Calculated properties

Compound; Space group; Method; Result
Fr2LiPd3F12; R-3m, #166; r2SCAN; "m_e* in the ab plane 1.9 m_e; m_e*[001] 3.4 m_e"
La4Rh7P6; Im-3m, #229; r2SCAN; "La 5d contribution to N(E_F) in states per eV per La atom 0.34; La 4f contribution to N(E_F) in states per eV per La atom 0.031; Rh 4d contribution to N(E_F) in states per eV per Rh atom 0.65; P 3p contribution to N(E_F) in states per eV per P atom 0.31"